Calculated properties

Se on the S site (Se_S) in rock-salt lead sulfide was studied in r2SCAN+rVV10, where its Bader charge of the Se atom (defect charge 0) equals -0.96 e.